| Compound | Symmetry | System | Method | Remark | Result |
|---|---|---|---|---|---|
| AlScIn2N4 | Cmmm | - | hybrid DFT (HSE06) | without LO-TO splitting | highest phonon wavenumber at q = 0 (without LO–TO splitting) 685 cm⁻¹ |
| Al<sub>4</sub>Cu | R-3m | lattice parameters set to AgAl<sub>4</sub> values | DFT (r2SCAN) | - | ρλ along the c-axis 9.200 10⁻¹⁶ Ω m² |
| Pt<sub>2</sub>Nb | Immm | biaxial ε<sub>∥</sub> = +0.8%, (001) plane | PET-MAD-S 1.6 (machine-learned potential) | without LO-TO splitting | highest phonon wavenumber at q = 0 (without LO–TO splitting) 183 cm⁻¹ |
| AlIn<sub>2</sub>NAs<sub>2</sub> | P3m1 | - | PET-MAD-S 1.6 (machine-learned potential) | - | heat of formation -0.32 eV per atom |